First-principles data

Task: estimate the r2SCAN+D3(BJ) result for ordered In0.4Ga0.6P0.2As0.8 (#160).
Answer: hole conductivity effective mass (directional harmonic mean) 0.104 m₀

Task: estimate the PBEsol result for Sc2GaN3 (#139).
Answer: hole conductivity effective mass (directional harmonic mean) 0.338 m₀

Task: estimate the r²SCAN result for ordered Sc0.6Al0.2Ga0.2N (#63).
Answer: hole conductivity effective mass (directional harmonic mean) 0.349 m₀ and enthalpy of mixing ΔH_mix from the I4/mmm end members Sc3Ga2N5 and Sc3Al2N5 -0.552 meV atom⁻¹

Q: What does PBEsol give for magnesium scandium sulfide (#227)?
A: The hole conductivity effective mass (directional harmonic mean) is 0.537 m₀.

Task: estimate the PBE result for In4AsP3 (Cm) (remark: doubtful: the gap is so narrow that the bands may be inverted).
Answer: hole conductivity effective mass (directional harmonic mean) 0.068 m₀

Q: What does PBEsol give for Ga2BAl3As6 (P31m)?
A: The hole conductivity effective mass (directional harmonic mean) is 0.184 m₀, the Hill-averaged shear modulus GH is 45.73 GPa, the isotropic Young's modulus in the Voigt–Reuss–Hill (VRH) scheme is 114.8 GPa, the highest zone-center phonon frequency of the computed cell is 577.9 cm^-1 and the enthalpy of mixing ΔH_mix from the P3m1 end members GaAlAs2 and BAlAs2 is -28.28 meV atom⁻¹.

Task: estimate the PBE result for ordered ScTa0.5Nb0.5O4 (#1).
Answer: hole conductivity effective mass (directional harmonic mean) 2.467 m₀ and enthalpy of mixing ΔH_mix from the Pc end members ScTaO4 and ScNbO4 0.475 meV atom⁻¹

Q: What does PBEsol give for In2Al2SeS5 (C2)?
A: The hole conductivity effective mass (directional harmonic mean) is 0.776 m₀ and the enthalpy of mixing ΔH_mix from the R32 end members InAlS3 and InAlSe3 is 12.29 meV atom⁻¹.

Q: What does GLLB-SC give for aluminum monoselenide (#12)?
A: The hole conductivity effective mass (directional harmonic mean) is 0.515 m₀.

Q: What does LDA give for a sheet of ZnCd3Se4 (I-42m) (2 layers)?
A: The hole conductivity effective mass (directional harmonic mean) is 0.527 m₀.

Task: estimate the r²SCAN result for Li4TeSeO8 (#38) (remark: doubtful).
Answer: hole conductivity effective mass (directional harmonic mean) 2.546 m₀

Q: What does r²SCAN give for MgIn2Se4 (R-3m)?
A: The hole conductivity effective mass (directional harmonic mean) is 1.641 m₀.

Q: What does PBE give for ordered Cs1.5K0.5LiLaCl6 (#115) (remark: doubtful)?
A: The hole conductivity effective mass (directional harmonic mean) is 2.071 m₀.

Q: What does r²SCAN give for La2TaSbO8 (Cm) (remark: doubtful)?
A: The hole conductivity effective mass (directional harmonic mean) is 2.421 m₀.

Q: What does LDA give for Rb2TeBr5Cl (#107) (remark: doubtful)?
A: The hole conductivity effective mass (directional harmonic mean) is 1.101 m₀.

Q: What does r2SCAN+rVV10 give for a freestanding sheet of ScGe2SbS5 (#156) (1 layer)?
A: The hole conductivity effective mass (directional harmonic mean) is 0.473 m₀.

Task: estimate the LDA result for Cu2AgTaS2Te2 (P2).
Answer: hole conductivity effective mass (directional harmonic mean) 0.451 m₀ and enthalpy of mixing ΔH_mix from the Cmm2 end members Cu3TaS2Te2 and Ag3TaS2Te2 -11.21 meV atom⁻¹

Q: What does PBE give for BaSrTiSnO6 (I-4) (remark: doubtful)?
A: The hole conductivity effective mass (directional harmonic mean) is 1.206 m₀.

Task: estimate the PBEsol result for KRbZrF6 (#164) (remark: doubtful).
Answer: hole conductivity effective mass (directional harmonic mean) 7.829 m₀

Q: What does r²SCAN give for ordered CdAl0.5Ga1.5S4 (#5) (remark: doubtful)?
A: The hole conductivity effective mass (directional harmonic mean) is 0.586 m₀.

Task: estimate the r2SCAN+D3(BJ) result for Ga6Te4SeS (Cm).
Answer: hole conductivity effective mass (directional harmonic mean) 0.459 m₀ and enthalpy of mixing ΔH_mix from the C2/m end members Ga3Te2Se and Ga3Te2S 0.523 meV atom⁻¹

Q: What does PBE give for ordered Al0.2In0.6Ga0.2P (#6)?
A: The hole conductivity effective mass (directional harmonic mean) is 0.188 m₀ and the enthalpy of mixing ΔH_mix from the R3m end members In4GaP5 and Al4GaP5 is 7.887 meV atom⁻¹.

Task: estimate the PBE result for Tl3NbSe4 (I-43m).
Answer: hole conductivity effective mass (directional harmonic mean) 0.724 m₀

Task: estimate the PBEsol result for ZrAs2S6 (P42/m).
Answer: hole conductivity effective mass (directional harmonic mean) 0.877 m₀

Q: What does PBEsol give for Na3Y2InS6 (#12)?
A: The hole conductivity effective mass (directional harmonic mean) is 0.546 m₀, the Hill-averaged shear modulus GH is 30.04 GPa, the isotropic Young's modulus in the Voigt–Reuss–Hill (VRH) scheme is 74.83 GPa, the highest zone-center phonon frequency of the computed cell is 279.8 cm^-1, the enthalpy of mixing ΔH_mix from the R-3m end members NaInS2 and NaYS2 is 23.48 meV atom⁻¹ and the Poisson's ratio (Hill) is 0.246.

Task: estimate the PBEsol result for Rb2KTaO8 (I-42m) (remark: doubtful).
Answer: hole conductivity effective mass (directional harmonic mean) 3.881 m₀

Q: What does PBE give for ordered HfSn0.5Si0.5O4 (#2)?
A: The hole conductivity effective mass (directional harmonic mean) is 2.047 m₀.

Task: estimate the GLLB-SC result for BaCa2As2 (#36).
Answer: hole conductivity effective mass (directional harmonic mean) 0.480 m₀

Task: estimate the PBE+D3(BJ) result for a freestanding sheet of Bi4Sb2Se3Te6 (#8) (2 layers).
Answer: hole conductivity effective mass (directional harmonic mean) 0.252 m₀

Task: estimate the revPBE result for a sheet of Hf3ZrS8 (P-3m1) (1 layer).
Answer: hole conductivity effective mass (directional harmonic mean) 0.258 m₀

Q: What does LDA give for ordered Mg0.5Zn0.5F2 (#109) (remark: doubtful)?
A: The hole conductivity effective mass (directional harmonic mean) is 2.738 m₀.

Task: estimate the LDA result for Pb3ZrSn2O9 (#38).
Answer: hole conductivity effective mass (directional harmonic mean) 0.944 m₀